RhAg8 (I4/mmm) was studied in LDA (VWN), where its density of states within about 0.2 eV of the Fermi energy equals 0.406 states/eV per atom.
Within HSE, a (001)-oriented slab of IrPt (thickness ≈ 8 Å, Rh substituted for the outermost Ir) is found to have a density of states within about 0.2 eV of the Fermi energy of 0.783 states/eV per atom.
The (11-20) surface of ZrNiCuAl (P-6m2) (4.1 Å film) was studied in optPBE-vdW, where its density of states within about 0.2 eV of the Fermi energy equals 0.761 states/eV per atom.
Within v2-sregTM, Zr2Sn(101) (I4/mcm) (t_film = 6.6 Å) is found to have a density of states within about 0.2 eV of the Fermi energy of 1.208 states/eV per atom.
HfPdIn (P-62m) was studied in LDA, where its density of states within about 0.2 eV of the Fermi energy equals 0.488 states/eV per atom.
Within LDA, MgZrAg (P4/nmm) is found to have a density of states within about 0.2 eV of the Fermi energy of 0.411 states/eV per atom.
Within GGA-PBEsol, AuCuIn(110) (I4mm) (t_film = 9.6 Å) (remark: doubtful) is found to have a density of states within about 0.2 eV of the Fermi energy of 0.310 states/eV per atom.
Within HSE, HfPdCu (P4/mmm) is found to have a density of states within about 0.2 eV of the Fermi energy of 0.316 states/eV per atom.
BaSr (I4_1/amd) was studied in GGA-PBEsol, where its density of states within about 0.2 eV of the Fermi energy equals 1.120 states/eV per atom.
Within HSE, Fe3Ir(0001) (R-3m) (t_film = 4.3 Å) is found to have a density of states within about 0.2 eV of the Fermi energy of 0.244 states/eV per atom, a spin polarisation of the electronic states near the Fermi level of -30.01 % and a largest local magnetic moment (spin contribution) of 3.292 μB.
Mg8Bi(100) (I4/mmm) (t_film = 9.7 Å) was studied in GGA-PBEsol, where its density of states within about 0.2 eV of the Fermi energy equals 0.447 states/eV per atom.
The (100) surface of MnCoGa (I4mm) (7.4 Å film) was studied in HSE12, where its density of states within about 0.2 eV of the Fermi energy equals 0.227 states/eV per atom, its spin polarisation of the electronic states near the Fermi level equals -8.84 % and its largest local magnetic moment (spin contribution) equals 4.255 μB.
Ba2CaCu2ZnO6(101) (P4/mmm) (t_film = 7.3 Å) was studied in HSE, where its density of states within about 0.2 eV of the Fermi energy equals 0.231 states/eV per atom.
The (100) surface of CaRuNiSi2 (I-4m2) (5.9 Å film) was studied in BEEF-vdW, where its density of states within about 0.2 eV of the Fermi energy equals 0.642 states/eV per atom.
Within r²SCAN, the (101) surface of InBi (P4/nmm) (13.8 Å film) (remark: doubtful) is found to have a density of states within about 0.2 eV of the Fermi energy of 0.310 states/eV per atom.
LaScPd2Ga2(10-10) (P-3m1) (t_film = 11.5 Å) was studied in HSE03+SOC (remark: doubtful), where its density of states within about 0.2 eV of the Fermi energy equals 0.638 states/eV per atom.
The (010) surface of NbMoAl6 (C2/m) (7.7 Å film) was studied in r²SCAN, where its density of states within about 0.2 eV of the Fermi energy equals 0.369 states/eV per atom, its spin polarisation of the electronic states near the Fermi level equals -6.62 % and its largest local magnetic moment (spin contribution) equals 0.081 μB.
Cr3Co (Cmcm) was studied in GGA-PBEsol (remark: doubtful), where its density of states within about 0.2 eV of the Fermi energy equals 0.782 states/eV per atom, its spin polarisation of the electronic states near the Fermi level equals 51.28 %, its Voigt–Reuss–Hill shear modulus equals 122.8 GPa, its isotropic Young's modulus in the Voigt–Reuss–Hill (VRH) scheme equals 315.7 GPa, its largest local magnetic moment (spin contribution) equals 1.172 μB and its VRH Poisson's ratio equals 0.285.
A sheet of TaMoSe3Te (Cm) (2 layers) was studied in rVV10, where its density of states within about 0.2 eV of the Fermi energy equals 0.327 states/eV per atom.
Within LDA, TiWSi(100) (Pnma) (t_film = 10.0 Å) is found to have a density of states within about 0.2 eV of the Fermi energy of 0.706 states/eV per atom.
Within GGA-PBEsol, Ru2CoAl2 (I4/mmm) is found to have a density of states within about 0.2 eV of the Fermi energy of 0.830 states/eV per atom, a spin polarisation of the electronic states near the Fermi level of -25.99 % and a largest local magnetic moment (spin contribution) of 1.917 μB.
A (100)-oriented slab of Y2Mo2Ge2C (ca. 9 Å thick, in the ordered crystal's own setting, outermost Mo sites occupied by Nb) was studied in BEEF-vdW, where its density of states within about 0.2 eV of the Fermi energy equals 0.645 states/eV per atom.
Within GGA-PBEsol, discandium carbide(11-20) (R-3m) (t_film = 13.2 Å) is found to have a density of states within about 0.2 eV of the Fermi energy of 0.780 states/eV per atom.
Ca2Ag (I4/mcm) was studied in HSEsol+SOC, where its density of states within about 0.2 eV of the Fermi energy equals 0.611 states/eV per atom.
Within SG4, Sr2PdGa10(101) (I4/mmm) (t_film = 8.6 Å) is found to have a density of states within about 0.2 eV of the Fermi energy of 0.431 states/eV per atom.
Zr6AlO (R-3) was studied in vdW-DF3-opt1, where its density of states within about 0.2 eV of the Fermi energy equals 0.926 states/eV per atom.
Within SOGGA, the (11-20) surface of Ti2GaC (R3m) (9.1 Å film) is found to have a density of states within about 0.2 eV of the Fermi energy of 0.723 states/eV per atom.
The (010) surface of Zr3TaN2 (Cmcm) (11.0 Å film) was studied in HSE, where its density of states within about 0.2 eV of the Fermi energy equals 0.506 states/eV per atom.
ruthenium monoboride(100) (Immm) (t_film = 8.7 Å) was studied in HSE, where its density of states within about 0.2 eV of the Fermi energy equals 0.266 states/eV per atom.
La3Ni7Cu2(100) (C2/m) (t_film = 12.3 Å) was studied in r²SCAN, where its density of states within about 0.2 eV of the Fermi energy equals 0.638 states/eV per atom.
The (100) surface of V8N (P42/mnm) (4.3 Å film) was studied in r²SCAN, where its density of states within about 0.2 eV of the Fermi energy equals 1.504 states/eV per atom.
Within HSE, NbPdSi(010) (Pnma) (t_film = 5.6 Å) is found to have a density of states within about 0.2 eV of the Fermi energy of 0.492 states/eV per atom.